Computed values

Compound & Space group & Case & Theory & Remark & Result & experimental value \\
\hline
RhB & P63/mmc & - & DFT (r2SCAN) & - & lattice constant a 3.361 angstrom; cell parameter along the c axis 4.127 angstrom & a = 3.309, c = 4.224 Å (hexagonal) \\
ZB AlN containing 25% zinc and 12.5% tantalum (cation basis) & - & cell and ions relaxed to zero stress, single Al30Zn12Ta6N48 SQS cell & DFT (r2SCAN) & not checked against measurements & a 4.485 angstrom & - \\
rock salt AlN with Zn on 8.33% of the cation sites and O on 8.33% of the anion sites & - & stress-free, one quasi-random Al44Zn4N44O4 cell & r2SCAN+rVV10 & not checked against measurements & a 4.056 angstrom & - \\
SrTiO3 (perovskite, 8 f.u.) with W-for-Ti substitution (×1) and Sr vacancy (×1) & - & lowest arrangement found, stress-free, space group R3, pseudocubic axes a ≤ b ≤ c & DFT-LDA & not checked against measurements & lattice constant a 3.854 angstrom; lattice parameter b 3.854 angstrom; unit-cell edge length c 3.854 angstrom; V/f.u. 57.26 Å³; mean octahedron–anion–octahedron bond angle 170.2 °; maximum deviation of the cell angles from 90° 0.1 ° & - \\
chemically disordered fcc Cu0.917Ga0.083 & - & - & DFT (r2SCAN) & - & a 3.601 angstrom; ⟨r_Cu-Cu⟩, mean bond length 2.543 angstrom; average Cu-Ga bond length 2.558 angstrom; ⟨r_Ga-Ga⟩, mean bond length 2.705 angstrom & - \\
wurtzite Al0.67Sc0.33N alloyed with Zn and Ti at 4.17% and 4.17% of the cation sites, respectively & - & cell and ions relaxed to zero stress, single Al28Sc16Ti2Zn2N48 SQS cell & r2SCAN+rVV10 & not checked against measurements & a 3.279 angstrom; cell parameter c 4.996 angstrom & - \\
layered hexagonal GaN, held flat, with Ge substituted on 6.25% of cation sites and 2.08% of cation sites left vacant for charge compensation & - & cell and ions relaxed to zero stress, single Ga44Ge3N48 SQS cell & DFT (r2SCAN) & not checked against measurements & a 3.293 angstrom; cell parameter c 4.762 angstrom & - \\
zinc blende Al0.83Sc0.17N with In on 12.5% of the cation sites & - & stress-free, one quasi-random Al34Sc8In6N48 cell & DFT-LDA & not checked against measurements & a 4.490 angstrom & - \\
WSi2 & I4/mmm & C11b structure, under a constant hydrostatic tension of 2 GPa & DFT (PBEsol) & - & lattice constant a 3.214 angstrom; cell parameter along the c axis 7.836 angstrom & WSi2 (C11, tetragonal, I4/mmm) at ambient pressure: a = 3.211, c = 7.829 Å \\
RhAl & Pm-3m & - & DFT (r2SCAN) & - & lattice constant a 2.979 angstrom & a = 2.986 Å (CsCl type) \\
wurtzite ZnO alloyed with Mg at 50% of cation sites, with Mg filling contiguous (0001) planes in turn & - & Zn24Mg24O48 supercell, zero stress & r2SCAN+rVV10 & not checked against measurements & a 3.252 angstrom; cell parameter c 5.119 angstrom & - \\
layered hexagonal phase of AlN with an yttrium cation fraction of 16.7%, constrained to stay flat & - & in-plane lattice fixed to that of wurtzite (0001) at -1% biaxial strain, one Al40Y8N48 special quasirandom structure & DFT (r2SCAN) & not checked against measurements & a 3.196 angstrom; cell parameter c 4.795 angstrom & - \\